With r2SCAN meta-GGA, we obtain for MnY₂N₃ (Immm) a largest spin moment within a sphere of 2.74 μB. Calculations on NiCoV (Cmcm) with r2SCAN meta-GGA yield a largest spin moment within a sphere of 1.45 μB. Calculations on ZnVO₅As (Pnma) with r2SCAN meta-GGA yield a largest spin moment within a sphere of 1.45 μB, a mean spin splitting in the top 1 eV of filled states of 0.004 eV, a mean spin splitting in the bottom 1 eV of empty states of 0.005 eV and a best other order less best altermagnet of 0.9 meV per magnetic atom. Calculations on ZnFeZr₃ (Fmmm) with r2SCAN meta-GGA yield a largest spin moment within a sphere of 1.67 μB. Calculations on Ba3Ir2NbO9 (P63/mmc) with r2SCAN meta-GGA yield a largest spin moment within a sphere of 0.28 μB. With r2SCAN meta-GGA, we obtain for FeCsIO₆ (P312) a largest spin moment within a sphere of 3.12 μB. Calculations on Rb2MnFeSe4 (Fddd) with r2SCAN+rVV10 yield a largest spin moment within a sphere of 3.46 μB. With r2SCAN meta-GGA, we obtain for Ta2FeB2 (P4/mbm) a largest spin moment within a sphere of 2.19 μB, a mean spin splitting in the top 1 eV of filled states of 0.042 eV, a mean spin splitting in the bottom 1 eV of empty states of 0.065 eV, a largest spin polarisation of a current of 0.0 % and a best other order less best altermagnet of 20 meV per magnetic atom. Calculations on La2CoRh3As4 (P-4m2) with r2SCAN meta-GGA yield a largest spin moment within a sphere of 1.59 μB. With r2SCAN meta-GGA, we obtain for Y6ZnAl (I4/mmm) a largest spin moment within a sphere of 0.36 μB. Calculations on TlZnPdF6 (Imma) with r2SCAN meta-GGA yield a largest spin moment within a sphere of 0.53 μB, a mean spin splitting in the top 1 eV of filled states of 0.003 eV, a mean spin splitting in the bottom 1 eV of empty states of 0.030 eV and a best other order less best altermagnet of -0.1 meV per magnetic atom. Calculations on cobalt thiogallate (I-42m) with r2SCAN meta-GGA yield a largest spin moment within a sphere of 2.32 μB.